| Crystal | Space group | Method | Remark | Result |
|---|---|---|---|---|
| LiScIrAs | F-43m | MACE-MPA-0 (machine-learned potential) | without LO-TO splitting | top zone-centre optical mode 332 1/cm |
| SrAg2GeSi | Fmm2 | HSE12s | - | volume per atom 21.1 Å3/atom |